Simulation summary

When MgCd3Te4 [P3m1] is calculated with evGW0@r²SCAN, the computed minimum direct band gap is 2.125 eV.